Cs3Cl2Br in P-3m1; DFT-PBEsol; computed minimum direct band gap: 4.561 eV